DFT results

* P₃Sr (space group C2/m): r2SCAN meta-GGA cell parameter a 11.54 angstrom, unit-cell parameter b 7.449 angstrom, lattice parameter c 8.610 angstrom
* MgPt₂Y, (110)-cut slab, around 7 Å in thickness: r2SCAN meta-GGA theoretical bandgap 0.00 eV
* AlNi₂Ti (space group P6₃/mmc): HSE06 hybrid DFT density of electronic states g(E) within roughly 0.4 eV on either side of the Fermi level 0.494 states/eV per atom
* MgCuSb (space group P63mc): PET-OMat-S (machine-learned potential) bulk modulus 64 GPa
* Ba₅LaO₆ (space group C2/m), Heᵢ× defect, 36-site supercell, all Δμ = 0 relative to the elemental phases: r2SCAN+D3(BJ) (remark: doubtful: it includes the strain energy of another functional's geometry) E_form 0.94 eV
* FeIn₂S₄ (space group I4̄2m), (1 0 1) facet, 14.8 Å thick film: PET-OMat-S (machine-learned potential) surface energy per unit area 0.42 J/m2
* Cd₇HgS₇Se (space group Cm), Va_{Cd}× defect (site 2 of 5), 32-site supercell, all Δμ = 0 relative to the elemental phases: r2SCAN+D3(BJ)-ATM (remark: doubtful: the cell isn't fully relaxed) E_form 4.47 eV
* Pt2S2SeTe (space group P2/m), neutral S-on-Te antisite, 24-atom cell, from the pure elements: DFT-LDA (remark: doubtful: it includes the strain energy of another functional's geometry) E_form -0.32 eV
* AsCaHZn (space group R3̄m), (112̄0) facet, 4.1 Å thick film: PET-OMat-S (machine-learned potential) surface energy per unit area 0.53 J/m2
* Al₃HfNiPt₂Zr₂ (space group Amm2): DFT (PBEsol) theoretical bandgap 0.00 eV
* CdZn4S4Se (space group I-4m2): MS-B86bl hole conductivity effective mass (directional harmonic mean) 0.378 m_0
* FeMn₄Ni₄Pt (space group P4mm), (1 1 0) facet, 8.2 Å thick film: HSE06 hybrid DFT (remark: doubtful: it includes the strain energy of another functional's geometry) surface energy per unit area 1.82 J/m2